the Ta-terminated rock-salt TaN(111) / C11b MoSi2(110) junction, listed from the bottom up, matched at 7:3 surface cells, strained by up to 2.6%, each crystal's close-packed rows turned from the last one's by 19° by GGA-PBEsol (remark: the same calculation in r2SCAN missed its lab check; an idealized interface) => work of adhesion (WoA) at the bottom TaN/top MoSi2 interface 4.98 J m⁻²
fcc Cu(111)/TiN(111)/fcc Cu(111) junction with 11 atomic layers of N-terminated rock-salt TiN, bottom-up layer order, 13:9:13 surface meshes in the common cell, largest strain 1%, in-plane misorientation of close-packed rows 14° between layers 1 and 2 and 14° between layers 2 and 3, crystal axes of the two leads aligned by GGA-PBEsol (remark: the same calculation in r2SCAN missed its lab check; an idealized interface) => adhesion energy per unit area at the upper Cu/TiN interface 2.18 J m⁻²
bcc Mo(110) / L12 Zr3Al(111) junction, lowest layer listed first, 18 and 4 surface cells matched, strain within 2.3%, close-packed rows parallel by RPBE (remark: the same calculation in r2SCAN missed its lab check; an idealized interface) => work of adhesion between lower Mo and upper Zr3Al 3.70 J m⁻²
Mo-terminated A15 Mo3Al(001) / 4 atomic planes of hcp Ru(0001) / Mo-terminated A15 Mo3Al(001) junction, bottom layer first, near-coincidence cell with 4, 15 and 4 surface unit cells, strain no more than 2.3%, twist angles between neighbouring crystals' close-packed directions θ_1 = 14°, θ_2 = 14° by r²SCAN (remark: this method missed its lab check; an idealized interface; a layer is distorted or partly rebuilt; it has moments that may be an artifact; a lower structure may exist) => Dupré work of adhesion W_A between Ru and the Mo3Al on top of it 4.84 J m⁻²
bcc Mo(110) / one sheet of graphene / bcc W(110) junction, bottom first, surface-cell ratio 8:11:8, strained no more than 2.3%, each crystal rotated 11° then 11° from the previous one measured between close-packed rows, zigzag rows of the sheet by rev-vdW-DF2 (remark: the same calculation in r2SCAN missed its lab check; an idealized interface; a layer is distorted or partly rebuilt) => work of adhesion (between the lower Mo and the graphene) 1.33 J/m², work of adhesion (between the graphene and the upper W) 1.04 J/m²
fcc Cu(001) / Si-terminated fluorite CoSi2(001) junction, lowest layer listed first, 9 and 4 surface cells matched, strain within 0.5%, close-packed rows parallel by RPBE (remark: the same calculation in r2SCAN missed its lab check; an idealized interface; a lower structure may exist) => work of adhesion between lower Cu and upper CoSi2 1.73 J m⁻²
the Al-terminated θ-CuAl2(110) / 4 atomic planes of bcc Mo(110) / Al-terminated θ-CuAl2(110) junction, listed from the bottom up, matched at 5:15:5 surface cells, strained by up to 3.6%, each crystal's close-packed rows turned from the last one's by 2° then 2° by r²SCAN (remark: this method missed its lab check; an idealized interface) => Dupré work of adhesion W_A between Mo and the CuAl2 on top of it 3.12 J m⁻²
coincidence interface of C54 TiSi2(001) with Ti-terminated TiN(111), surface meshes matched 7:19, azimuthal rotation 4.2°, epitaxial strains in TiN of -3.1% and -3.6%, Miller indices for a < b < c by GGA-PBEsol (remark: the same calculation in r2SCAN missed its lab check; an idealized interface; the partner is strained, as a thick film wouldn't be; the interface was relaxed in a higher electronic state; its electronic or magnetic state is unsure) => W_ad 4.16 J m⁻²